Calculated properties

Calculations on NiCo2Ge (Fm-3m) with PBEsol yield a ΔHf of -0.15 eV per atom.
With MACE-MPA-0 (machine-learned potential), we obtain for CdZn3Se4 (P3m1) a ΔHf of -0.69 eV per atom.
Calculations on Ti2Fe4GeC (R-3m, rhombohedral) with PBEsol yield a ΔHf of -0.07 eV per atom.
Calculations on MoSeTe (Pm, monoclinic) with rev-vdW-DF2 yield a ΔHf of -0.45 eV per atom.
With r2SCAN, we obtain for ZrMoSiN (R3m, rhombohedral) a ΔHf of -0.58 eV per atom.
With SevenNet-l3i5 (machine-learned potential), we obtain for GaAlO3 (Pm-3m, cubic) a ΔHf of -1.55 eV per atom.
Calculations on Hf2ZrGeO8 (P2/m) with PBEsol yield a ΔHf of -3.10 eV per atom.
With PBE, we obtain for Ba2SrSn3O9 (Cmmm, orthorhombic) a ΔHf of -2.16 eV per atom.
With PBE+U, we obtain for Cu3CrF6 (I4/mmm, tetragonal) a ΔHf of -1.68 eV per atom.
With r2SCAN, we obtain for NaLiAl2S4 (C2221) (remark: doubtful: it includes the strain energy of another functional's geometry) a ΔHf of -1.42 eV per atom.
With PBE, we obtain for YAgTi2O6 (I-42m, tetragonal) a ΔHf of -2.67 eV per atom.
Calculations on ReWS3Se (P3m1, trigonal) with LDA (remark: doubtful: it includes the strain energy of another functional's geometry) yield a ΔHf of -0.72 eV per atom.
With LDA, we obtain for Al3B5As8 (Pm, monoclinic) (remark: doubtful: it includes the strain energy of another functional's geometry) a ΔHf of 0.17 eV per atom.
Calculations on Zr2NbO6 (Immm, orthorhombic) with PBE (remark: doubtful: it includes the strain energy of another functional's geometry) yield a ΔHf of -2.98 eV per atom.
Calculations on KBiHf2O6 (Amm2, orthorhombic) with revPBE yield a ΔHf of -2.55 eV per atom.
With PBE+D3(BJ), we obtain for LiBeP (P4/nmm, tetragonal) a ΔHf of -0.63 eV per atom.
With PET-MAD-S 1.6 (machine-learned potential), we obtain for ZrTaSi2 (Pmmm) a ΔHf of -0.33 eV per atom.
Calculations on ordered Ta0.25Nb0.75S2 (P2/m, monoclinic) with LDA (remark: doubtful: it includes the strain energy of another functional's geometry) yield a ΔHf of -1.21 eV per atom.
With PET-OMAD-S (machine-learned potential), we obtain for GaBAsSb (R3m) a ΔHf of 0.07 eV per atom.
With LDA, we obtain for MoTiSTe3 (P3m1, trigonal) (remark: doubtful: it includes the strain energy of another functional's geometry) a ΔHf of -0.64 eV per atom.
Calculations on Sr2CoMnO5 (P4/mmm) with revPBE yield a ΔHf of -2.05 eV per atom.
Calculations on GaAl2NP2 (Imm2, orthorhombic) with PET-OMAD-S (machine-learned potential) yield a ΔHf of -0.58 eV per atom.
With PBEsol, we obtain for TaPdGe (P4/nmm, tetragonal) a ΔHf of -0.25 eV per atom.
Calculations on ordered Ta0.2Nb0.8P (C2/m, monoclinic) with MACE-MPA-0 (machine-learned potential) yield a ΔHf of -0.61 eV per atom.
Calculations on MgZnSc4O8 (F-43m, cubic) with SevenNet-0+D3(BJ) (machine-learned potential) yield a ΔHf of -3.20 eV per atom.
With r2SCAN, we obtain for CSi3 (P3m1, trigonal) a ΔHf of 0.28 eV per atom.
With PBE, we obtain for Mn2CrCo (Pmm2) a ΔHf of 0.05 eV per atom.
Calculations on thiospinel CuFeCr4S8 with PBEsol (remark: not the ground state; doubtful: it includes the strain energy of another functional's geometry) yield a ΔHf of -0.59 eV per atom.
With LDA, we obtain for AlB2-type ThNi2 a ΔHf of -0.41 eV per atom.
With PBEsol, we obtain for MgVO3 (Pm-3m, cubic) a ΔHf of -2.28 eV per atom.
With PBE+rVV10L, we obtain for B2NAs (P-6m2, hexagonal) a ΔHf of 0.71 eV per atom.
With SevenNet-l3i5 (machine-learned potential), we obtain for ordered Ta0.4Nb0.6N (C2/m, monoclinic) a ΔHf of -0.93 eV per atom.